Calculated properties

Li2Ta2Se3S (space group P3m1) by DFT (r2SCAN) → cell parameter a 3.459 Å, lattice constant c 13.45 Å
MnSbTe, neutral Sb monovacancy (VSb) in a sheet, 36-site supercell by DFT (r2SCAN) (remark: doubtful) → work function Φ 4.81 eV
BaYZn2Ge2 (space group P-3m1), (11-20)-oriented surface, film 4.2 angstroms in thickness by r²SCAN+SOC → average DOS within approximately ±0.2 eV of the Fermi level 0.845 states/eV per atom
NbWMoSe6 (space group Cm), ultrathin sheet, 2-layer by r²SCAN+D3(BJ) → cleaving energy 0.52 J/m2
TaRuRhGa (space group I-4m2), (100)-oriented surface, film 8.2 angstroms in thickness by HISS → calculated band gap 0.00 eV
Ti4Cu3PtAl8 (space group I4/mmm) by DFT-PBEsol → enthalpy of formation -0.45 eV/atom
SrNi2Ga2, (101) film, about 12 Å thick (on the ordered crystal's own axes) by HISS+SOC → average DOS within approximately ±0.2 eV of the Fermi level 0.398 states/eV per atom
Zr2Pt2Ga (space group C2/c), (010)-oriented surface, film 5.6 angstroms in thickness by HSE12 (remark: doubtful: it includes the strain energy of another functional's geometry) → specific surface energy 1.82 J/m2